{"formula": "3C-CSi", "sg": "F4̄3m, #216", "case": "C–C defect pair (CSi–CSi), 3C polytype, charge +1, spin 1/2, about Cs symmetry, nucleus: Si with 4 C at 1.87 to 1.90 Å, 1.9 Å from the atom with the most spin, mean of 2 alike", "xc": "PBEsol on HSE06 geometries", "remark": "the isotropic part lacks core polarization", "isotropic ²⁹Si hyperfine coupling a [MHz]": 23.2, "axial ²⁹Si hyperfine coupling b (A∥ = a + 2b) [MHz]": 0.38}
{"formula": "diamond cubic Si", "case": "B–Ni defect pair (B_Si–Niᵢ), charge 0, spin 1/2, about Cs symmetry, nucleus: Si with 4 Si at 2.36 to 2.40 Å and 1 Ni at 2.77 Å, 2.77 Å from the atom with the most spin", "xc": "r²SCAN on HSE06 geometries", "remark": "another electronic state than HSE06's; the isotropic part lacks core polarization", "isotropic ²⁹Si hyperfine coupling a [MHz]": -2.74, "axial ²⁹Si hyperfine coupling b (A∥ = a + 2b) [MHz]": -1.87}